DFT results

PBE0-D3(BJ) predicts that the gas-phase reaction BH2(OEt) → BH2 + OEt has a B-O bond length to the leaving ligand in the reactant of 1.338 angstrom, a total bond order to the leaving ligand (Wiberg-Mayer analysis) of 1.31, a relaxed force constant of the bond that breaks of 709 N/m, an atoms-in-molecules (AIM) charge on the leaving ligand in the reactant of -0.77 e and an electronic dissociation energy with fragments kept at their geometries in the reactant of 604 kJ/mol. PBE0-D3(BJ) gives the gas-phase reaction BMe2(OEt) → BMe2 + OEt a B-O bond length to the leaving ligand in the reactant of 1.361 angstrom, a total bond order to the leaving ligand (Wiberg-Mayer analysis) of 1.20, a relaxed force constant of the bond that breaks of 618 N/m, an atoms-in-molecules (AIM) charge on the leaving ligand in the reactant of -0.79 e and an electronic dissociation energy with fragments kept at their geometries in the reactant of 582 kJ/mol. PBE0-D3(BJ) predicts that the gas-phase reaction BH2(OSiMe3) → BH2 + OSiMe3 has a B-O bond length to the leaving ligand in the reactant of 1.339 angstrom, a total bond order to the leaving ligand (Wiberg-Mayer analysis) of 1.29, a relaxed force constant of the bond that breaks of 698 N/m, an atoms-in-molecules (AIM) charge on the leaving ligand in the reactant of -0.77 e and an electronic dissociation energy with fragments kept at their geometries in the reactant of 644 kJ/mol. PBE0-D3(BJ) predicts that the gas-phase reaction BMe2(OSiH3) → BMe2 + OSiH3 has a B-O bond length to the leaving ligand in the reactant of 1.368 angstrom, a total bond order to the leaving ligand (Wiberg-Mayer analysis) of 1.16, a relaxed force constant of the bond that breaks of 584 N/m, an atoms-in-molecules (AIM) charge on the leaving ligand in the reactant of -0.80 e and an electronic dissociation energy with fragments kept at their geometries in the reactant of 626 kJ/mol.